Simulation summary

rhombohedral K3Sc3ZrSe8 (R-3m)
functional: r2SCAN+rVV10 shifted to the HSE06 gap
calculated onset above band gap: 0.19 eV
onset of direct absorption at 10 per μm: 2.74 eV
direct absorption at 589 nm: 1.4 per μm
efficiency of an ideal solar cell 0.5 μm thick by direct absorption: 19.4 %

SrAgBiTe3 (P21/m)
functional: r2SCAN+rVV10 shifted to the HSE06 gap
calculated onset above band gap: 0.52 eV
onset of direct absorption at 10 per μm: 2.16 eV
direct absorption at 589 nm: 6.8 per μm
efficiency of an ideal solar cell 0.5 μm thick by direct absorption: 18.9 %

orthorhombic RbKPuO4 (Cmcm)
functional: r2SCAN shifted to the HSE06 gap
calculated onset above band gap: 0.31 eV
onset of direct absorption at 10 per μm: 3.81 eV
direct absorption at 589 nm: 0.00 per μm
efficiency of an ideal solar cell 0.5 μm thick by direct absorption: 3.4 %

orthorhombic Ba2SrTe3 (Immm)
functional: r2SCAN shifted to the HSE06 gap + SOC
calculated onset above band gap: 0.48 eV
onset of direct absorption at 10 per μm: 3.06 eV
direct absorption at 589 nm: 0.00 per μm
efficiency of an ideal solar cell 0.5 μm thick by direct absorption: 8.8 %

tetragonal Ti2Ni2InBi (I-42d)
functional: r2SCAN shifted to the HSE06 gap
calculated onset above band gap: 0.36 eV
onset of direct absorption at 10 per μm: 1.25 eV
direct absorption at 589 nm: 65 per μm
efficiency of an ideal solar cell 0.5 μm thick by direct absorption: 11.9 %

orthorhombic Ba5Al2As6 (Pbam)
functional: r2SCAN+rVV10 shifted to the HSE06 gap
calculated onset above band gap: 0.61 eV
onset of direct absorption at 10 per μm: 1.81 eV
direct absorption at 589 nm: 18 per μm
efficiency of an ideal solar cell 0.5 μm thick by direct absorption: 15.4 %

monoclinic Na3Tl2NiO6 (C2/m)
functional: r2SCAN+U shifted to the HSE06 gap
calculated onset above band gap: 0.11 eV
onset of direct absorption at 10 per μm: 2.67 eV
direct absorption at 589 nm: 0.00 per μm
efficiency of an ideal solar cell 0.5 μm thick by direct absorption: 13.9 %

tetragonal LaAcNpN4 (I4mm)
functional: r2SCAN shifted to the HSE06 gap
calculated onset above band gap: 0.22 eV
onset of direct absorption at 10 per μm: 2.62 eV
direct absorption at 589 nm: 0.047 per μm
efficiency of an ideal solar cell 0.5 μm thick by direct absorption: 15.8 %

monoclinic Sr5AgO6 (C2/m)
functional: r2SCAN shifted to the HSE06 gap
calculated onset above band gap: 0.04 eV
onset of direct absorption at 10 per μm: 2.06 eV
efficiency of an ideal solar cell 0.5 μm thick by direct absorption: 23.8 %

monoclinic Tl2In3Br5 (C2/m)
functional: r2SCAN+rVV10 shifted to the HSE06 gap
calculated onset above band gap: 0.04 eV
onset of direct absorption at 10 per μm: 2.93 eV
direct absorption at 589 nm: 2.9 per μm
efficiency of an ideal solar cell 0.5 μm thick by direct absorption: 22.5 %

orthorhombic CuInSb2S5 (Cmc21)
functional: r2SCAN shifted to the HSE06 gap
calculated onset above band gap: 0.44 eV
onset of direct absorption at 10 per μm: 2.27 eV
direct absorption at 589 nm: 2.3 per μm
efficiency of an ideal solar cell 0.5 μm thick by direct absorption: 17.8 %

triclinic Co2Mn3Fe(PO4)6 (P1)
functional: r2SCAN+U shifted to the HSE06 gap
calculated onset above band gap: 0.19 eV
onset of direct absorption at 10 per μm: 2.62 eV
direct absorption at 589 nm: 0.00 per μm
efficiency of an ideal solar cell 0.5 μm thick by direct absorption: 15.1 %

triclinic C14H6N2O4 (P-1)
functional: r2SCAN+rVV10 shifted to the HSE06 gap
calculated onset above band gap: 0.05 eV
onset of direct absorption at 10 per μm: 2.60 eV
direct absorption at 589 nm: 0.00 per μm
efficiency of an ideal solar cell 0.5 μm thick by direct absorption: 12.3 %

Sr2FeCrO6 (P1)
functional: r2SCAN+U shifted to the HSE06 gap
calculated onset above band gap: 0.21 eV
onset of direct absorption at 10 per μm: 2.11 eV
direct absorption at 589 nm: 9.9 per μm
efficiency of an ideal solar cell 0.5 μm thick by direct absorption: 24.5 %

C11H9BrO4 (P21)
functional: r2SCAN+rVV10 shifted to the HSE06 gap
calculated onset above band gap: 0.01 eV
onset of direct absorption at 10 per μm: 2.96 eV
direct absorption at 589 nm: 0.00 per μm
efficiency of an ideal solar cell 0.5 μm thick by direct absorption: 5.1 %

orthorhombic MgFeB14 (Imma)
functional: r2SCAN shifted to the HSE06 gap
calculated onset above band gap: 0.30 eV
onset of direct absorption at 10 per μm: 1.98 eV
direct absorption at 589 nm: 14 per μm
efficiency of an ideal solar cell 0.5 μm thick by direct absorption: 21.8 %

orthorhombic K2P2S6 (Immm)
functional: r2SCAN+rVV10 shifted to the HSE06 gap
calculated onset above band gap: 0.28 eV
onset of direct absorption at 10 per μm: 3.57 eV
direct absorption at 589 nm: 0.00 per μm
efficiency of an ideal solar cell 0.5 μm thick by direct absorption: 6.1 %

rhombohedral Tl2CaPbO6 (R3)
functional: r2SCAN shifted to the HSE06 gap
calculated onset above band gap: 0.49 eV
onset of direct absorption at 10 per μm: 2.43 eV
direct absorption at 589 nm: 5.8 per μm
efficiency of an ideal solar cell 0.5 μm thick by direct absorption: 20.4 %

Te2Se (R3m)
functional: r2SCAN shifted to the HSE06 gap + SOC
calculated onset above band gap: 0.23 eV
onset of direct absorption at 10 per μm: 1.02 eV
direct absorption at 589 nm: 74 per μm
efficiency of an ideal solar cell 0.5 μm thick by direct absorption: 11.7 %

Co3Mn2Cr3O16 (Cm)
functional: r2SCAN+U shifted to the HSE06 gap
calculated onset above band gap: 0.07 eV
onset of direct absorption at 10 per μm: 2.45 eV
direct absorption at 589 nm: 1.0 per μm
efficiency of an ideal solar cell 0.5 μm thick by direct absorption: 18.5 %

orthorhombic GePH (Cmc21)
functional: r2SCAN+rVV10 shifted to the HSE06 gap
calculated onset above band gap: 0.20 eV
onset of direct absorption at 10 per μm: 2.95 eV
direct absorption at 589 nm: 0.54 per μm
efficiency of an ideal solar cell 0.5 μm thick by direct absorption: 17.1 %

Mg2CrV3S8 (R-3m)
functional: r2SCAN shifted to the HSE06 gap
calculated onset above band gap: 0.00 eV
onset of direct absorption at 10 per μm: 1.93 eV
direct absorption at 589 nm: 17 per μm
efficiency of an ideal solar cell 0.5 μm thick by direct absorption: 24.8 %

monoclinic CuP3O9 (Cc)
functional: r2SCAN shifted to the HSE06 gap
calculated onset above band gap: 0.06 eV
onset of direct absorption at 10 per μm: 2.55 eV
direct absorption at 589 nm: 0.00 per μm
efficiency of an ideal solar cell 0.5 μm thick by direct absorption: 13.4 %

hexagonal WMoTe3Se (P-6m2)
functional: r2SCAN shifted to the HSE06 gap + SOC
calculated onset above band gap: 0.76 eV
onset of direct absorption at 10 per μm: 1.67 eV
direct absorption at 589 nm: 30 per μm
efficiency of an ideal solar cell 0.5 μm thick by direct absorption: 6.1 %